Calculated properties

Task: estimate the LAK + Landauer transport result for N at the symmetric Σ11 (332)[1$\bar{1}$0] tilt GB in face-centered cubic Cu (interstitial, 3.34 solute atoms per nm²) (remark: the same calculation in r2SCAN missed its lab check on pure metals' clean boundaries; may not be converged).
Answer: added area-specific resistance vs. the undoped boundary 0.299 fΩ m², areal resistance 0.486 fΩ m², R̄ 35.3 % and area-normalized Landauer conductance 0.7256 ×10¹⁵ S/m²

Task: estimate the LAK + Landauer transport result for Si at the Σ3 (110) twist grain boundary in bcc W (substituting for W, 1.17 solute atoms per nm²) (remark: the same calculation in r2SCAN missed its lab check on pure metals' clean boundaries; the functionals differ widely on the added resistance; may not be converged).
Answer: added area-specific resistance vs. the undoped boundary -0.050 fΩ m², areal resistance 2.02 fΩ m², R̄ 58.5 % and area-normalized Landauer conductance 0.2896 ×10¹⁵ S/m²